AlBNAs (P3m1) / mBJ / electron effective mass: 0.28 m_e
NiPtAg2Cu4 (P4/mmm), 1 + 1 superlattice / PBEsol / volume: 13.0 Å³/atom